Simulation summary

We ran DFT (r2SCAN) on AsGa$_2$Ti$_6$ (P$\bar{6}$2m) and found that its volume is 16.3 Å³ per atom.
When Mo$_6$Ti (R$\bar{3}$m) is calculated with DFT (r2SCAN), the electrons per atom (filled shells, Ti 3d) is 2.8, the band centre from the Fermi level (filled shells, Ti 3d) is -1.80 eV, the electrons per atom (filled shells, Mo 4d) is 5.2 and the band centre from the Fermi level (filled shells, Mo 4d) is -2.59 eV.
We ran DFT (r2SCAN) on CuF$_6$InMg (P4$_2$nm) and found that its energy of formation is -2.72 eV per atom.
When Y2Pd (I4/mmm) is calculated with DFT (r2SCAN), the magnetisation is 0.17 T and the spin polarisation at Fermi level is 9 %.
We ran DFT (r2SCAN) on Mo$_4$Nd$_2$O$_{15}$ (P$\bar{1}$) and found that its elastic constant (C24) is 2.9 GPa, its elastic constant (C25) is 4.2 GPa, its elastic constant (C26) is -2.2 GPa, its elastic constant (C34) is 6.3 GPa, its elastic constant (C35) is 0.3 GPa and its elastic constant (C36) is -2.4 GPa.
We ran DFT (r2SCAN) on Ga$_3$Pd (Cmcm) and found that its volume is 16.6 Å³ per atom.
We ran DFT (r2SCAN) on O$_8$P$_2$RuSr (C2/m) and found that its electron density of states mass is 15 m_e, its effective density of conduction states at 300 K is 1.5e+21 per cm³, its distance to the next conduction band of its spin is 0.02 eV, its hole mass is 8.4 m_e, its hole density of states mass is 8.1 m_e and its effective density of valence states at 300 K is 5.8e+20 per cm³.
When KSnSbTe3 (P21/m) is calculated with r2SCAN+rVV10, the nearest neighbours (Sn–Te) is 2.86 Å, the nearest neighbours (Sb–Te) is 2.95 Å and the nearest neighbours (K–Te) is 3.54 Å.
When NaP$_2$PtRb (Cmcm) is calculated with DFT (r2SCAN), the field gradient Vzz (Rb) is -3.11 ×10²¹ V/m², the field gradient's asymmetry (Rb) is 0.58, the quadrupole coupling size (Rb) is 10.0 MHz, the highest NQR line (Rb) is 5.29 MHz, the field gradient Vzz (Na) is -0.97 ×10²¹ V/m² and the field gradient's asymmetry (Na) is 0.32.
When C$_2$H$_8$N$_6$NiS$_2$ (P2$_1$/c) is calculated with r2SCAN+rVV10 shifted to the HSE06 gap, the refractive index at 589 nm (along b) is 1.77, the refractive index at 589 nm (at 27° from c) is 1.97 and the refractive index at 589 nm (at 34° from a) is 2.06.
When CrIrO$_4$ (I4$_1$md) is calculated with hybrid DFT (HSE06), the calculated band gap is 0.48 eV.
We ran hybrid DFT (HSE06) on Br$_6$Eu$_4$O (P6$_3$mc) and found that its calculated band gap is 3.12 eV.
We ran DFT (r2SCAN) on Sr3Ga9Al2 (Immm) and found that its reflectance (450 nm) is 66 %, its reflectance (550 nm) is 65 %, its reflectance (633 nm) is 63 % and its reflectance (650 nm) is 62 %.
When Cs2RbRuCl6 (Fm-3m) is calculated with r2SCAN+rVV10, the volume is 31.2 Å³ per atom.
When Li3Au (Fm-3m) is calculated with DFT (r2SCAN), the mean Bader charge (Li) is 0.85 e and the mean Bader charge (Au) is -2.55 e.
We ran DFT (r2SCAN) on BGeNb$_2$ (P6$_3$/mmc) and found that its states at the Fermi level is 0.48 per eV per atom.